Simulation summary

r2SCAN on HSE06 geometries run on bixbyite indium sesquioxide, vacancy–H defect pair (Vac_In–Hᵢ), charge -1, spin 1/2, on the In site with 6 O at a mean 2.19 Å, about C1 symmetry, nucleus: In with 6 O at 2.13 to 2.26 Å, 4.77 Å from the atom with the most spin (remark: this charge is never the stable one; the isotropic part lacks core polarization) finished: ¹¹⁵In isotropic hyperfine constant = -41.4 MHz, ¹¹⁵In dipolar hyperfine coupling T (A∥ = A_iso + 2T) = 2.01 MHz
DD-PBE0 on HSE06 geometries run on indium gallium zinc oxide in #10, F–Li defect pair (FO–LiZn), Ga and Zn ordered in rows, charge +2, spin 1, on the O site with 3 In and 1 Zn at a mean 2.12 Å, about C1 symmetry, nucleus: In with 6 O at 2.14 to 2.23 Å, 4.56 Å from the atom with the most spin (remark: the isotropic part lacks core polarization) finished: ¹¹⁵In isotropic hyperfine constant = -14.2 MHz, ¹¹⁵In dipolar hyperfine coupling T (A∥ = A_iso + 2T) = 0.23 MHz